HISS predicts that near-interfacial V_O defect with one N atom added, a-HfO₂ on a-In₃GaZn₂O₈ (0.1 Å from interface 1 on the amorphous HfO₂ side) (remark: one site in one model; a lower structure may be missing; includes a wider rearrangement of the stack; not checked against measurements) has a passivation reaction energy (negative if exothermic) exchanging atoms with N2 molecules (Fermi level at mid-gap of amorphous In3GaZn2O8) of 2.20 eV and a passivation reaction energy (negative if exothermic) from NH3, releasing 3/2 H2 (Fermi level at mid-gap of amorphous In3GaZn2O8) of 3.43 eV.